{"formula": "InGaZnO4", "sg": "P2/m, #10", "case": "V_In-W_In associate, Ga and Zn ordered in rows, charge +2, spin 1, on the In site with 6 O at a mean 2.19 Å and the In site with 6 O at a mean 2.19 Å, about C2 symmetry, nucleus: W with 6 O at 1.80 to 2.07 Å, part of the defect, 5.2 Å from the atom with the most spin", "xc": "HSE", "remark": "transition-metal guests' couplings missed their lab check; the isotropic part lacks core polarization; in a test radical the isotropic part was over 25% off the all-electron value", "¹⁸³W anisotropic HFCC (A∥ − A_iso)/2 [MHz]": 0.01}
{"formula": "baddeleyite-type HfO2", "case": "point defect W_Hf, charge 0, spin 1, about C1 symmetry, nucleus: W with 7 O at 2.02 to 2.19 Å, part of the defect and with the most spin", "xc": "DD-PBE0 on HSE06 geometries", "remark": "transition-metal guests' couplings missed their lab check; the orbital term is left out, and may be large; the isotropic part lacks core polarization", "¹⁸³W anisotropic HFCC (A∥ − A_iso)/2 [MHz]": 9.81}
{"formula": "β-Ga2O3", "sg": "C2/m", "case": "W on Ga's site, charge +2, spin 1/2, on the Ga site with 6 O at a mean 2.00 Å, about Cs symmetry, nucleus: W with 6 O at 1.91 to 2.07 Å, part of the defect and with the most spin", "xc": "PBEsol on HSE06 geometries", "remark": "transition-metal guests' couplings missed their lab check; the orbital term is left out, and may be large; the isotropic part lacks core polarization", "¹⁸³W anisotropic HFCC (A∥ − A_iso)/2 [MHz]": -33.9}
{"formula": "4H-SiC", "sg": "P6_3mc, #186", "case": "point defect W_Si, 4H polytype, charge -1, spin 3/2, on the hexagonal site of Si, about C3v symmetry, nucleus: W with 4 C at 2.03 to 2.09 Å, part of the defect and with the most spin", "xc": "r2SCAN on HSE06 geometries", "remark": "transition-metal guests' couplings missed their lab check; the orbital term is left out, and may be large; the isotropic part lacks core polarization; in a test radical the isotropic part was over 25% off the all-electron value", "¹⁸³W anisotropic HFCC (A∥ − A_iso)/2 [MHz]": 12.1}
{"formula": "corundum (Al2O3)", "case": "point defect W_i, charge +1, spin 1/2, about Ci symmetry, nucleus: W with 6 O at 2.13 to 2.15 Å and 2 Al at 2.28 Å, part of the defect and with the most spin", "xc": "DD-PBE0 on HSE06 geometries", "remark": "transition-metal guests' couplings missed their lab check; the orbital term is left out, and may be large; the isotropic part lacks core polarization", "¹⁸³W anisotropic HFCC (A∥ − A_iso)/2 [MHz]": 21.6}